First-principles data

With r2SCAN+D4, we obtain for the (111) YCuI4 surface in P4/nbm a surface energy σ of 0.13 J/m2.
With r2SCAN+rVV10, we obtain for the (201) Cs4ZnSe3 surface in Pnma a surface energy σ of 0.27 J/m2.
Calculations on the (10-11) Ta2WC3 surface in P-6m2 with r²SCAN yield a surface energy σ of 2.93 J/m2.
With r²SCAN, we obtain for the (131) Fe5Co4Ge surface in Cmmm a surface energy σ of 2.51 J/m2.
With r²SCAN, we obtain for the (001) SrTm2O4 surface in Cmcm a surface energy σ of 1.24 J/m2.
With r²SCAN, we obtain for the (021) β-NbPd3 surface a surface energy σ of 2.15 J/m2.
With r²SCAN, we obtain for the (012) surface of Ag5CuV2O8 in P1 a surface energy σ of 0.46 J/m2.
Calculations on the (112) ZrIrGa2 surface in Cmcm with r²SCAN yield a surface energy σ of 1.54 J/m2.